amorphous indium gallium zinc oxide with an atomic ratio of In:Ga:Zn = 5:1:3, Ga atom (with a share of the trapped electrons; neighbours O at 1.93, 1.95, 2.05 and 2.12 Å; nearest metal Zn at 2.66 Å; 1.61 Å from the defect) at an O vacancy (charge 0; the missing O was bonded to 1 Ga and 2 Zn; nearest metals Ga at 1.6 Å, Zn at 1.7 Å, Zn at 1.7 Å, Zn at 3.0 Å and Zn at 3.2 Å); r²SCAN (remark: a learned potential made the glass); gain of s electrons in the atom's sphere (relative to the same atom without the defect) 0.08
amorphous indium gallium zinc oxide with an atomic ratio of In:Ga:Zn = 2:1:2, O atom (bonded to 2 In, 1 Ga and 1 Zn; 2.68 Å from the defect) at interstitial H (charge -1; as a hydroxyl; nearest metals Zn at 2.4 Å, Ga at 2.5 Å, Ga at 2.6 Å, In at 2.8 Å and Ga at 2.8 Å); LAK on r2SCAN geometries (remark: such values missed their lab check; a learned potential made the glass; the structure isn't a minimum in HSE06; it may ionize in a larger cell; metals trap two of the electrons, and in HSE06 such forms are almost never as stable as charge +1; includes a lasting rearrangement of the glass); quadrupole coupling C_Q of ¹⁷O -2.58 MHz
4H-silicon carbide, N_C–Mg_Si pair, 4H polytype, charge -1, Cs symmetry, atom: the defect's N, with 3 Si and 1 Mg as neighbours; r²SCAN; on-site force constant (stiffest axis, with all other atoms held) 24.8 eV/Å²; on-site force constant (middle axis, with all other atoms held) 23.8 eV/Å²; on-site force constant (softest axis, with all other atoms held) 16.7 eV/Å²
Ca1 Pd5 in P6/mmm, after r2SCAN structural relaxation; LAK; mean Fermi velocity 4.86 ×10⁵ m/s
the gas-phase dissociation GaMeBr2 → GaBr2 + CH3; B2GP-PLYP-D3(BJ)//ωB97X-D3(BJ) (remark: not checked against measurements); bond dissociation energy at 0 K 3.06 eV
gas-phase reaction Mo2I8 → 2 MoI4; ωB97M(2)//PBE0-D3(BJ) (remark: not checked against measurements; a ground state's spin is unsure); dissociation enthalpy at 298 K 62.7 kJ/mol
a free-standing (-111) film of 6 cation layers cut from monoclinic (P21/c) Hf0.5Zr0.5O2, Hf and Zr in alternate planes, bare, doped with 1 Si for Hf per 44 Å² cell, dopants in the middle layers; one-shot HSE06 on r2SCAN+rVV10 orbitals and geometries (remark: not checked against measurements; the k-mesh can miss a band edge); ionisation energy (face with the higher vacuum level) 7.60 eV; ionisation energy (face with the lower vacuum level) 7.14 eV; electron affinity (face with the higher vacuum level) 2.79 eV; electron affinity (face with the lower vacuum level) 2.34 eV; calculated band gap (counting any surface states) 4.80 eV
gas-phase reaction IrCp(C2H4)2 + NH3 → Ir(NH2)(C2H4)2 + CpH; ωB97M-V//PBE0-D3(BJ) (remark: not checked against measurements); reaction enthalpy at 298 K 226.8 kJ/mol; Gibbs energy of reaction at 298 K and 1 bar 216 kJ/mol; Gibbs energy of reaction at 500 K and 1 bar 207 kJ/mol; Gibbs energy of reaction at 700 K and 1 bar 199 kJ/mol
amorphous In-Zn-O with In:Zn = 1:3, O atom (neighbours Zn at 1.91 Å (which has 4 O), Zn at 2.06 Å (5 O), Zn at 2.08 Å (4 O), In at 2.15 Å (5 O)), melt-quench model no. 1, without defects, 1 eV smearing, energy calibration from the experimental ZnO peak position; r2SCAN with a full core hole (remark: not checked against measurements; a learned potential made the glass); peak cross-section of the O K-edge absorption (1st of 3 peaks) 0.86 Mb; peak cross-section of the O K-edge absorption (2nd of 3 peaks) 0.81 Mb; peak cross-section of the O K-edge absorption (3rd of 3 peaks) 0.69 Mb
Mn on Mo's site in free-standing monolayer 2H-MoTe2; rev-vdW-DF2 (remark: its spin or shape changed in this method; a lower bound, as the guest's own compounds aren't counted; not checked against measurements); formation energy when neutral (Mo-rich, with Mn from α-Mn) 1.05 eV; formation energy when neutral (Te-rich, with Mn from α-Mn) 0.51 eV
the gas-phase dissociative ionization e⁻ + GaF2(OH) → GaF2 + OH⁺ + 2 e⁻; ωB97M-V//ωB97X-D3(BJ) (remark: not checked against measurements); thermochemical threshold energy at 0 K 17.15 eV
B in the symmetric tilt Σ3(111)/[1-10] GB of fcc Ir, most stable site, solute coverage of 1 atom per 0.77 nm²; r²SCAN; shortest B-Ir distance from the solute 2.05 Å; Bader charge of the B solute 0.39 e; Voronoi volume of the B solute 8.6 Å³
reaction Ru(EtCp)2* + O* → Ru(cyclo[C(CHCH3)CHCHCHCH])(EtCp)* + OH* on Ru(0001) precovered with 7.5 O per nm², in-plane cell area 1.59 nm²; harmonic transition-state theory on rev-vdW-DF2 (remark: this method missed its lab check on clean surfaces' barriers; may be too fast, as any rise to the separated fragments isn't counted); log10 of the forward rate constant in s⁻¹ (200 °C, per site at unit coverages) -2.7; log10 of the forward rate constant in s⁻¹ (300 °C, per site at unit coverages) 0.1; log10 of the forward rate constant in s⁻¹ (400 °C, per site at unit coverages) 2.1
isolated neutral Cr–I diatomic system, lowest electronic state obtained, classical binary collision, repulsive part of the potential only, chromium on iodine at rest, incident energy in the lab frame; scalar-relativistic r2SCAN (remark: not checked against measurements); nuclear stopping cross section (at 141 eV) 273 eV Å²; nuclear stopping cross section (at 423 eV) 504 eV Å²; nuclear stopping cross section (at 1410 eV) 869 eV Å²; nuclear stopping cross section (at 4229 eV) 1360 eV Å²
HfCp(NMe2)3 adsorbed on bare bixbyite In2O3(111), adsorbed as the whole molecule, 0.56 per square nanometre; r2SCAN+rVV10; net Bader charge on the adsorbate 0.17 e; vacuum level shift on adsorption -0.71 eV
conversion of the ring species cyclo[C(CH2CH3)(O)CHCHCHCHCH]* to cyclo[C(CH2CH3)(O)CCHCHCHCH]* with release of H* onto Mo(321); rev-vdW-DF2; C-H distance in the transition state (breaking bond) 1.69 Å; magnitude of the transition state's imaginary frequency (rigid slab) 1081 cm-1; net Bader charge on the adsorbate in the transition state -1.80 e; zero-point correction to the forward barrier -0.17 eV
substitutional Sn on the P site in freestanding single-layer black phosphorus; HSE (remark: such sites, shapes and spins missed their lab check); net spin moment (charge -1) 0.0 μB; distance from the Sn atom to its nearest neighbour, P (charge -1) 2.60 Å; Bader charge of the Sn atom (charge -1) 0.70 e
SiH4 adsorbed on Si-terminated C54-TiSi2(111) precovered with 7.3 Cl per nm², 1.36 nm² cell; r2SCAN+rVV10//rev-vdW-DF2 (remark: the same calculation in rev-vdW-DF2 missed its lab check on clean surfaces; the surface itself rearranges; the layer rearranges into a lower form than its reference; may include a further rebuilding of the surface); adsorption energy (negative if bound) -0.26 eV
InGaZnO4 in the amorphous phase, In atom (neighbours O at 2.09, 2.10, 2.14 and 2.45 Å; H at 1.79 Å; nearest metal Ga at 3.14 Å; 1.79 Å from the defect) at interstitial H (charge -1; as H on metal; nearest metals In at 1.8 Å, Zn at 2.0 Å, Ga at 2.9 Å, Ga at 3.0 Å and Ga at 3.2 Å); r²SCAN (remark: such values missed their lab check, which had only other elements; a learned potential made the glass; usually not the lowest form at this charge; includes a lasting rearrangement of the glass); quadrupole coupling C_Q of ¹¹⁵In -284 MHz; field-gradient asymmetry η 0.47
Mo-site-doped 2H-MoSe2 (P63/mmc) with an atomic ratio Ta/(Mo + Ta) of 4.17% (6.7×10²⁰ cm⁻³), layered bulk, neutral dopants in a periodic supercell, undoped r2SCAN+rVV10 lattice parameters, without SOC; TASK on r2SCAN+rVV10 geometries (remark: not checked against measurements; the sampled k-points may miss some valleys); Fermi level below the valence band edge 0.253 eV; Fermi level below the conduction band edge 1.435 eV
surface decomposition of SiH3OCH3* to SiH2OCH3* + H* on the Si termination of NbSi2(10-12); rev-vdW-DF2; Si-H distance in the transition state (breaking bond) 1.98 Å; magnitude of the transition state's imaginary frequency (rigid slab) 466 cm-1; net Bader charge on the adsorbate in the transition state -0.86 e; zero-point correction to the forward barrier -0.05 eV
adsorbate-free Cu2O(111), ordered monolayer of the sulfonic acid C6H6O3S (R-SO3H → RSO3* + H*, R = phenyl, H* on a surface anion), grafting density 3.23 molecules/nm², 1 per simulation cell; BEEF-vdW on rev-vdW-DF2 geometries (remark: this kind of calculation missed its lab check; such changes were mostly too negative; a non-stoichiometric surface may be more stable; includes a rearrangement of the surface); change in work function on coating (the step in the vacuum level, with no band bending) -0.87 eV
adsorbed atomic H on Si-terminated Mo3Si(110) precovered with 7.4 × 10¹⁴ Br atoms/cm², in-plane cell area 1.35 nm²; optB88-vdW//rev-vdW-DF2 (remark: the same calculation in rev-vdW-DF2 missed its lab check on clean surfaces); formation energy (against H2(g)) -0.09 eV; change in adsorption energy from the clean surface (positive if weaker) -0.07 eV
isolated neutral Ne–Sb diatomic system, lowest-energy state found, with respect to the isolated atoms; scalar-relativistic ωB97M-V (remark: not checked against measurements); interaction energy (0.2 Å apart) 9261.8 eV; interaction energy (0.25 Å apart) 5701.3 eV; interaction energy (0.3 Å apart) 3763.5 eV; interaction energy (0.35 Å apart) 2626.3 eV; interaction energy (0.4 Å apart) 1883.6 eV; interaction energy (0.45 Å apart) 1363.6 eV